First-principles data

Crystal; Theory; Remark; Result
GaAsSb (Sb content 62.5%)/In₀.₀₆₂₅Al₀.₂₅Ga₀.₆₈₇₅As₀.₄₃₇₅Sb₀.₅₆₂₅ heterojunction grown on GaSb(001); HSE06+SOC; -; "electron barrier from the first layer into the second 0.205 eV; hole barrier from the first layer into the second 0.170 eV; calculated first layer's gap 0.254 eV; calculated second layer's gap 0.628 eV"
GaAs/In₀.₂₅Ga₀.₇₅As₀.₃₁₂₅P₀.₆₈₇₅ heterojunction grown on GaAs(001); HSE06+SOC; -; "electron barrier from the first layer into the second 0.152 eV; hole barrier from the first layer into the second 0.252 eV; calculated first layer's gap 1.30 eV; calculated second layer's gap 1.71 eV"
K₀.₅Ag₀.₅TaO₃/PbTiO₃ heterojunction grown on SrTiO₃(001); a dielectric-dependent hybrid+SOC; this method failed a lab check: barrier for electrons; electron barrier from the first layer into the second -0.261 eV
KTa₀.₅Sb₀.₅O₃/SrTiO₃ heterojunction grown on Sr₀.₅Pb₀.₅TiO₃(001); a dielectric-dependent hybrid+SOC; this method failed a lab check: barrier for electrons; electron barrier from the first layer into the second -1.07 eV